DFT results

crystal & case & theory & remark & result \\
\hline
H-terminated Ge(100)-(2×1) (one H per dimer atom) & etch step (*Ge)2(*GeH)GeH + H2O(g) + H2O(g) → (*Ge)2GeH(OH) + *GeH2 + H2O(g) (H2O breaking the Ge-Ge dimer bond, with a second H2O as the proton's relay), supercell cross-section 1.28 nm² & transition-state theory on HSE06-D3(BJ)//r²SCAN+rVV10 & r2SCAN+rVV10 missed its lab check on barriers & decadic logarithm of the barrier-crossing rate constant in s⁻¹ from the adsorbed state at 25 °C -8.4; decadic logarithm of the barrier-crossing rate constant in s⁻¹ from the adsorbed state at 250 °C 0.0; decadic logarithm of the barrier-crossing rate constant in s⁻¹ from the adsorbed state at 600 °C 4.3 \\
α-cristobalite SiO$_{2}$(101) surface with a single-silanol density of 4.9 nm⁻² & reaction O-HfCl3* + H2O → O-HfCl2(OH)* + HCl (co-reactant's ligand exchange; following O-H* + HfCl4 → O-HfCl3* + HCl; the grafted Hf is bonded to one O and one OH of the surface), periodic surface cell, 1.63 nm² & transition-state theory on ωB97M-V//r²SCAN+rVV10 & r2SCAN+rVV10 missed its lab check on barriers; the products lie above the transition state & log k (base 10, s⁻¹) referenced to the adsorbed state, T = 400 °C 6.8 \\
F-terminated Si$_{0.5}$Ge$_{0.5}$(100)-(2×1) surface with one F per dimer atom & etch step (*Si)2GeF2 → the surface without it + GeF2(g) (GeF2 leaving; once the site has reacted with 1 F2), initial first coordination shell of one Ge: F at 1.72, 1.77 Å and Si at 2.39, 2.40 Å, in-plane cell area 1.22 nm² & transition-state theory on rev-vdW-DF2//r²SCAN+rVV10 & r2SCAN+rVV10 missed its lab check on barriers; one random arrangement of the alloy; the products lie above the transition state & log10 of the rate constant for crossing the barrier (in s⁻¹) at 25 °C -15.4; log10 of the rate constant for crossing the barrier (in s⁻¹) at 250 °C -2.9; log10 of the rate constant for crossing the barrier (in s⁻¹) at 600 °C 3.8 \\
amorphous InGaZnO$_{4}$ with a surface OH concentration of 6.9 per nm² & reaction O-H* + O-SiCl3* → (O)2SiCl2* + HCl (later ligand exchange; following O-H* + SiCl4 → O-SiCl3* + HCl; the grafted Si is bonded to one O of the surface), periodic surface cell, 1.16 nm² & transition-state theory on ωB97M-V//r²SCAN+rVV10 & r2SCAN+rVV10 missed its lab check on barriers; may be largely strain; one patch of a glass that a learned potential made & log10 of the rate constant in s⁻¹ at 100 °C 4.2; log10 of the rate constant in s⁻¹ at 200 °C 5.6; log10 of the rate constant in s⁻¹ at 300 °C 6.6; log10 of the rate constant in s⁻¹ at 400 °C 7.2 \\
H-covered Si(001)-2×1 & reaction H* + H* → H2(g) (recombinative desorption) at neighbouring atoms of two dimers in one row (Si-H and Sn-H), 2.36 nm² cell & transition-state theory on HSE06-D3(BJ)//r²SCAN+rVV10 with a ωB97M-V cluster correction & r2SCAN+rVV10 missed its lab check on barriers & log10 of the rate constant in s⁻¹ at 400 °C -2.0; log10 of the rate constant in s⁻¹ at 600 °C 1.6; log10 of the rate constant in s⁻¹ at 800 °C 3.9; log10 of the rate constant in s⁻¹ at 1000 °C 5.5 \\
Cl-terminated Si(001)-(2×1) with rebonded SB steps & reaction GeH2(g) + Cl* → GeH2Cl* (insertion in a surface bond) at a surface Si atom that is rebonded to a step, periodic surface cell, 4.73 nm² & transition-state theory on HSE06-D3(BJ)//r²SCAN+rVV10 with a ωB97M-V cluster correction & not checked against measurements & log k (base 10, s⁻¹) referenced to the adsorbed state, T = 800 °C 6.9; log k (base 10, s⁻¹) referenced to the adsorbed state, T = 1000 °C 7.9 \\
clean (110) face of GaSb & reaction Si (adatom) + Ga (top layer) → Si (top layer) + Ga (adatom) (an adatom's exchange into the top layer), periodic surface cell, 1.58 nm² & transition-state theory on r²SCAN+rVV10 & not checked against measurements & log10(k/s⁻¹) from an intermediate at 400 °C 6.0; log10(k/s⁻¹) from an intermediate at 550 °C 7.2; log10(k/s⁻¹) from an intermediate at 700 °C 8.1 \\
β-Si$_{3}$N$_{4}$(0001) surface with 6.0 NH$_{2}$ groups and 6.0 NH groups per nm² & etch step (*N)2(*NH)SnF + HF(g) + H2O(g) → (*N)2SnF2···*NH2 + H2O(g) (HF adding across the Sn-N back bond (to *NH), with H2O as the proton's relay; Sn in place of the reacting Si atom), supercell cross-section 1.50 nm² & transition-state theory on RPBE//r²SCAN+rVV10 & r2SCAN+rVV10 missed its lab check on barriers; a lower path may exist & decadic logarithm of the barrier-crossing rate constant in s⁻¹ from the adsorbed state at 25 °C -14.0; decadic logarithm of the barrier-crossing rate constant in s⁻¹ from the adsorbed state at 250 °C -3.0; decadic logarithm of the barrier-crossing rate constant in s⁻¹ from the adsorbed state at 600 °C 2.8 \\